r2SCAN+rVV10 run on K₃MnZr₂Te₆ (C2/m, #12) finished: electron effective mass along a direction 3° from [100] = 0.56 mₑ, electron effective mass me* at 3° from the (001) normal = 1.9 mₑ, me* along b = 3.2 mₑ
r²SCAN run on CoHC₅O₄ (C2/m, #12) finished: net magnetization = 0.32 T
r²SCAN run on SrCa₂Pd₂ (P4/mbm, #127) finished: density of electronic states at εF = 0.29 per eV per atom
r²SCAN run on Ag₇Zr₆F₃₁ (R3̄, #148) finished: Ag 4d orbital occupancy per atom = 10, centroid of the occupied Ag 4d PDOS (E_VBM = 0) = -0.54 eV, Zr 4d orbital occupancy per atom = 1.4, centroid of the occupied Zr 4d PDOS (E_VBM = 0) = -5.76 eV, F 2p orbital occupancy per atom = 5.6, centroid of the occupied F 2p PDOS (E_VBM = 0) = -4.38 eV